We ran DD-PBE0 on H_i in a-In-Si-O (In:Si = 14:1) (mean over sites) (remark: a learned potential made the glass; not checked against measurements; some of its traps are shallow in r2SCAN, and may ionise in a larger cell) and found that its energy difference at charge -1 (hydroxyl next to two trapped electrons minus hydride) is -0.45 eV.
We ran HISS on H_i in a-In-Zn-O (In:Zn = 5:1) (mean over sites) (remark: a learned potential made the glass; not checked against measurements; some of its traps are shallow in r2SCAN, and may ionise in a larger cell) and found that its energy difference at charge -1 (hydroxyl next to two trapped electrons minus hydride) is -0.30 eV.